Computed values

[r²SCAN+rVV10] S2V3 (I4/mmm, #139): ρ × λ (worst axis) = 105 ×10⁻¹⁶ Ω m²